Calculated properties

Formula & Space group & Case & Functional & Result \\
\hline
orthorhombic ordered Sc0.2In0.2Ga0.2Al0.4N & C2221 & - & HSE06 & mean interatomic distance between scandium and its 4 nearest neighbouring atoms 2.075 Å \\
cubic MgLa4Co & F-43m & nickel dopant on a cobalt site (Ni_Co), site fraction 1/4 & vdW-DF2 & density of states within about 0.4 eV of the Fermi energy 1.216 states/eV per atom \\
monoclinic Cd7SSe2Te4 & Cm & mercury dopant on a cadmium site (Hg_Cd) (site 4 of 7), site fraction 1/14 & GGA-PBEsol & substitutional energy 0.74 eV \\
Al2Se3 & P3m1 & neutral Se vacancy (site 2 of 3), 45-atom cell, Se-rich & r2SCAN+D3(BJ) & formation enthalpy 3.86 eV \\